DFT results

With r2SCAN, we obtain for the N-terminated rock-salt TaN(111) / C11b MoSi2(110) junction (listed from the bottom up, matched at 7:3 surface cells, strained by up to 2.6%, each crystal's close-packed rows turned from the last one's by 19°) (remark: an idealized interface) an area-normalized net Bader charge of the bottom TaN slab of -6.0 e/nm² and a net Bader charge per area of the upper MoSi2 of 6.0 e/nm².
With r2SCAN, we obtain for the Ta-terminated rock-salt TaN(111)/fcc Ir(111) interface (from bottom to top, interface supercell of 3:4 surface cells, strain no more than 0.5%, close-packed rows 30° off those of the crystal before) (remark: an idealized interface) an area-normalized net Bader charge of the bottom TaN slab of 7.6 e/nm² and a net Bader charge of the upper Ir normalised to interface area of -7.6 e/nm².